ωB97X-D3(BJ) predicts that the gas-phase protolysis TaH3Cp2 + HI → TaH2Cp2I + H2 has a reaction entropy at 298 K and 1 bar of -33.4 J/(mol K) and a zero-point contribution to the reaction enthalpy of -1.6 kJ/mol. ωB97X-D3(BJ) predicts that the gas-phase reaction Si(CH3)3(OCH3) + SiH3NHSiH3 → Si(CH3)3(N(SiH3)2) + CH3OH (second reactant: a molecular model of an imide bridge; surface modeled: silicon nitride) has a reaction entropy at 298 K and 1 bar of -20.6 J/(mol K). ωB97X-D3(BJ) predicts that the gas-phase oxidative addition Rh(acac)(cod) + CH4 → RhH(acac)(CH3)(cod) (acac: acetylacetonate, cod: 1,5-cyclooctadiene) (remark: a species has a lower, rearranged form) has a reaction entropy at 298 K and 1 bar of -135.4 J/(mol K) and a zero-point contribution to the reaction enthalpy of 4.3 kJ/mol. ωB97X-D3(BJ) gives MoBr4 + HN(CH3)2 → Mo(N(CH3)2)Br3 + HBr (protonolysis, gas phase) a reaction entropy at 298 K and 1 bar of -2.5 J/(mol K) and a zero-point contribution to the reaction enthalpy of -13.5 kJ/mol. ωB97X-D3(BJ) gives the homogeneous gas reaction VOCl3 + Si2H6 → V(SiH3O)(SiH3)Cl3 (addition route) (remark: a species has a lower, rearranged form) a reaction entropy at 298 K and 1 bar of -137.4 J/(mol K) and a zero-point contribution to the reaction enthalpy of 7.5 kJ/mol. ωB97X-D3(BJ) gives Nb(OH)3F2 + H2O → Nb(OH)4F + HF (gas-phase protonolysis) a reaction entropy at 298 K and 1 bar of -16.4 J/(mol K) and a zero-point contribution to the reaction enthalpy of -2.9 kJ/mol. ωB97X-D3(BJ) predicts that the gas-phase oxidative addition of SiH2Cl2 to CoCl2 to form Co(SiH2Cl)Cl3 (remark: a species has a lower, rearranged form; a species is a high-lying sextet, not what would really form) has a reaction entropy at 298 K and 1 bar of -116.2 J/(mol K) and a zero-point contribution to the reaction enthalpy of -3.4 kJ/mol. ωB97X-D3(BJ) gives the gas-phase formation of Al(CH3)Cl2 and Sn(CH3)Cl3 from Al(CH3)2Cl and SnCl4 via ligand exchange a reaction entropy at 298 K and 1 bar of 9.7 J/(mol K) and a zero-point contribution to the reaction enthalpy of 3.8 kJ/mol. ωB97X-D3(BJ) gives the gas-phase protolysis MoCl2F4 + HCl → MoCl3F3 + HF a reaction entropy at 298 K and 1 bar of -2.2 J/(mol K) and a zero-point contribution to the reaction enthalpy of 3.6 kJ/mol. ωB97X-D3(BJ) predicts that the gas-phase oxidative addition Ir(hfac)(CO)2 + HCl → IrH(hfac)Cl(CO)2 (hfac: hexafluoroacetylacetonate) has a reaction entropy at 298 K and 1 bar of -142.7 J/(mol K) and a zero-point contribution to the reaction enthalpy of 10.4 kJ/mol. ωB97X-D3(BJ) predicts that GeH4 + PH3 → GeH3PH2 + H2 (gas-phase protonolysis) has a reaction entropy at 298 K and 1 bar of -4.4 J/(mol K) and a zero-point contribution to the reaction enthalpy of -7.8 kJ/mol. ωB97X-D3(BJ) gives Ti(CH3)Cl3 + H2O2 → Ti(OOH)Cl3 + CH4 (gas-phase protonolysis) a reaction entropy at 298 K and 1 bar of -25.8 J/(mol K) and a zero-point contribution to the reaction enthalpy of 3.6 kJ/mol. ωB97X-D3(BJ) predicts that the gas-phase metathesis reaction Ti(CH3CH(CH3)O)4 + BH3 ⟶ TiH(CH3CH(CH3)O)3 + BH2OCH(CH3)2 has a reaction entropy at 298 K and 1 bar of 38.3 J/(mol K) and a zero-point contribution to the reaction enthalpy of 6.5 kJ/mol. ωB97X-D3(BJ) gives the gas-phase ligand exchange Ni(dmap)2 + SiH(CH3)3 → NiH(dmap) + Si(CH3)3(OCH(CH2N(CH3)2)(CH3)) (dmap: 1-dimethylamino-2-propoxide) a reaction entropy at 298 K and 1 bar of 65.0 J/(mol K) and a zero-point contribution to the reaction enthalpy of -10.3 kJ/mol. ωB97X-D3(BJ) predicts that the gas-phase insertion In(CH3)3 + SiHCl → In(SiHClCH3)(CH3)2 has a reaction entropy at 298 K and 1 bar of -158.1 J/(mol K) and a zero-point contribution to the reaction enthalpy of 13.4 kJ/mol. ωB97X-D3(BJ) gives Sn(CH3)4 + CH3OH → Sn(CH3O)(CH3)3 + CH4 (gas-phase protonolysis) a reaction entropy at 298 K and 1 bar of -3.9 J/(mol K) and a zero-point contribution to the reaction enthalpy of -2.9 kJ/mol. ωB97X-D3(BJ) predicts that the gas-phase protolysis Ru(Me-amd)2(CO)2 + N2H4 → Ru(Me-amd)(NH2NH)(CO)2 + HMe-amd (HMe-amd: N,N'-dimethylacetamidine, Me-amd: N,N'-dimethylacetamidinate) has a reaction entropy at 298 K and 1 bar of 17.4 J/(mol K) and a zero-point contribution to the reaction enthalpy of 4.2 kJ/mol. ωB97X-D3(BJ) gives the homogeneous gas reaction WOF4 + BCl3 → W(BCl2O)ClF4 (addition route) a reaction entropy at 298 K and 1 bar of -147.8 J/(mol K) and a zero-point contribution to the reaction enthalpy of 4.8 kJ/mol. ωB97X-D3(BJ) gives the gas-phase oxidative addition Rh(acac)(cod) + CH3CH2I → Rh(C2H5)(acac)(cod)I (acac: acetylacetonate, cod: 1,5-cyclooctadiene) a reaction entropy at 298 K and 1 bar of -185.9 J/(mol K) and a zero-point contribution to the reaction enthalpy of 6.1 kJ/mol. ωB97X-D3(BJ) gives the gas-phase formation of In(CH3)Cl2 and In(CH3)2Cl from InCl3 and In(CH3)3 via ligand exchange a reaction entropy at 298 K and 1 bar of 6.1 J/(mol K) and a zero-point contribution to the reaction enthalpy of 3.7 kJ/mol. ωB97X-D3(BJ) gives SiHCl3 + PH3 → PH2SiHCl2 + HCl (gas-phase protonolysis) a reaction entropy at 298 K and 1 bar of 5.3 J/(mol K) and a zero-point contribution to the reaction enthalpy of -2.8 kJ/mol. ωB97X-D3(BJ) gives the reaction MoOCl4 + CH3C(O)OH → MoO(CH3C(O)O)Cl3 + HCl in the gas phase a reaction entropy at 298 K and 1 bar of -24.6 J/(mol K) and a zero-point contribution to the reaction enthalpy of -12.2 kJ/mol. ωB97X-D3(BJ) predicts that PtH3F3 + H2 → PtH4F2 + HF (gas-phase protonolysis) (remark: a species has a lower, rearranged form; a species is a high-lying triplet, not what would really form) has a reaction entropy at 298 K and 1 bar of 27.1 J/(mol K) and a zero-point contribution to the reaction enthalpy of 4.4 kJ/mol. ωB97X-D3(BJ) (ωB97X-V for some structures) gives the gas-phase oxidative addition of N2H4 to Ni(CO)3 to form Ni(NH2)2(CO)3 (remark: a species has a lower, rearranged form; a species is a high-lying triplet, not what would really form) a reaction entropy at 298 K and 1 bar of -101.1 J/(mol K) and a zero-point contribution to the reaction enthalpy of -16.4 kJ/mol. ωB97X-D3(BJ) predicts that the gas-phase reaction MoO2(acac)2 + cyclo[NHSiH2NHSiH2] → MoO2(NHSiH2NHSiH2OC(CH3)(CHC(O)(CH3)))(acac) (second reactant: a molecular model of a silazane ring of two Si; surface modeled: silicon nitride; acac: acetylacetonate) (remark: a structure keeps a stray imaginary mode) has a reaction entropy at 298 K and 1 bar of -186.6 J/(mol K) and a zero-point contribution to the reaction enthalpy of 8.4 kJ/mol. ωB97X-D3(BJ) gives the gas-phase formation of TiClF3 and TiCl3F from TiF4 and TiCl4 via ligand exchange a reaction entropy at 298 K and 1 bar of 23.6 J/(mol K) and a zero-point contribution to the reaction enthalpy of 0.2 kJ/mol. ωB97X-D3(BJ) gives the gas-phase oxidative addition Ir(hfac)(CO) + H2O → IrH(hfac)(OH)(CO) (hfac: hexafluoroacetylacetonate) a reaction entropy at 298 K and 1 bar of -150.4 J/(mol K) and a zero-point contribution to the reaction enthalpy of 5.5 kJ/mol. ωB97X-D3(BJ) predicts that the gas-phase formation of HfH(CH3O)3 and GeH3OCH3 from Hf(CH3O)4 and GeH4 via ligand exchange has a reaction entropy at 298 K and 1 bar of 28.4 J/(mol K) and a zero-point contribution to the reaction enthalpy of 2.0 kJ/mol. PBE0-D3(BJ) predicts that the gas-phase reaction Sc(OMe)3 + H2O → Sc(OH)(OMe)2 + MeOH (remark: not checked against measurements) has a reaction entropy at 298 K and 1 bar of 23 J/(mol K). ωB97X-D3(BJ) gives the gas-phase conversion of InF3 to In(SiCl3)F2 via silylation by SiHCl3 with release of HF a reaction entropy at 298 K and 1 bar of -10.1 J/(mol K) and a zero-point contribution to the reaction enthalpy of -1.2 kJ/mol. ωB97X-D3(BJ) predicts that the gas-phase ligand exchange Ga(C2H5)3 + GeH4 → GaH(C2H5)2 + GeH3CH2CH3 has a reaction entropy at 298 K and 1 bar of 31.9 J/(mol K) and a zero-point contribution to the reaction enthalpy of 2.3 kJ/mol. ωB97X-D3(BJ) predicts that the gas-phase oxidative addition of SiH2Cl2 to IrCl3 to form IrH(SiHCl2)Cl3 (remark: a species has a lower, rearranged form; a species is a high-lying triplet, not what would really form) has a reaction entropy at 298 K and 1 bar of -166.8 J/(mol K) and a zero-point contribution to the reaction enthalpy of 4.5 kJ/mol.